Calculated properties

Task: estimate the mTASK result for C26H26S2 [P-1] (at 3 GPa).
Answer: calculated smallest direct gap 2.854 eV